- CaLaN (space group No. 129): SevenNet-0 (machine-learned potential) (remark: doubtful: it relaxed to a cell whose proportions differ from the given one's by over 8%) C11 27.68 GPa, C12 55.97 GPa, C13 16.93 GPa, C33 13.19 GPa, C44 9.20 GPa
- CsAgPtF6 (space group P312), on the lattice of RbAgPtF6: DFT (PBEsol) C11 54.50 GPa, C12 51.52 GPa, C13 29.17 GPa, C33 28.29 GPa, C44 15.86 GPa
- La$_3$SnN$_2$ (space group No. 139): MACE-MPA-0 (machine-learned potential) C11 88.77 GPa, C12 98.41 GPa, C13 43.38 GPa, C33 121.2 GPa, C44 19.44 GPa
- Hf$_3$Nb$_3$Ru$_4$Ir$_2$ (space group No. 123): SevenNet-l3i5 (machine-learned potential) (remark: doubtful: the cell is unstable against strain in DFT) C11 291.7 GPa, C12 178.0 GPa, C13 210.7 GPa, C33 239.1 GPa, C44 57.49 GPa
- LaAg2BiO2Se2 (space group P4mm): SevenNet-0 (machine-learned potential) C11 110.4 GPa, C12 57.45 GPa, C13 44.34 GPa, C33 73.09 GPa, C44 -10.56 GPa
- SrZn$_5$Bi$_4$ (space group No. 164): SevenNet-l3i5 (machine-learned potential) C11 32.40 GPa, C12 34.74 GPa, C13 34.58 GPa, C33 57.04 GPa, C44 -20.29 GPa
- Au$_2$AgIn (space group No. 139): SevenNet-l3i5 (machine-learned potential) C11 110.0 GPa, C12 92.87 GPa, C13 97.45 GPa, C33 121.8 GPa, C44 0.90 GPa
- Co$_6$IrGe$_4$ (space group No. 156): SevenNet-0 (machine-learned potential) C11 176.7 GPa, C12 155.6 GPa, C13 99.19 GPa, C33 166.0 GPa, C44 11.66 GPa
- Zr$_3$NbMg$_2$C$_2$ (space group No. 156): MACE-MPA-0 (machine-learned potential) C11 111.2 GPa, C12 120.9 GPa, C13 33.80 GPa, C33 101.2 GPa, C44 21.65 GPa
- mercury(II) tungstate (HgWO$_4$) (space group No. 88): SevenNet-l3i5 (machine-learned potential) C11 107.8 GPa, C12 101.7 GPa, C13 64.85 GPa, C33 63.48 GPa, C44 -8.53 GPa
- potassium hexafluoroiodate (KIF$_6$) (space group No. 166): PET-MAD-S 1.6 (machine-learned potential) C11 33.58 GPa, C12 11.68 GPa, C13 6.64 GPa, C33 30.87 GPa, C44 -10.82 GPa
- MgCl2 (space group Fm-3m): PET-OMAD-S (machine-learned potential) (remark: doubtful: the cell is unstable against strain in DFT) C11 141.2 GPa, C12 18.84 GPa, C44 -14.91 GPa